DFT results

[HSE] cubic Y2O3 in Ia-3, F on O's site next to Zr on Y's site, charge -1, spin 1/2, on the Y site with 6 O at a mean 2.28 Å, about C1 symmetry, nucleus: Y with 6 O at 2.23 to 2.36 Å, 3.76 Å from the atom with the most spin (remark: hardly checked against measurements for such a metal; the orbital term is left out, and may be large; the isotropic part lacks core polarization): ⁸⁹Y Fermi contact coupling a_iso = -17.8 MHz, anisotropic ⁸⁹Y hyperfine parameter b (A∥ = a + 2b) = -2.48 MHz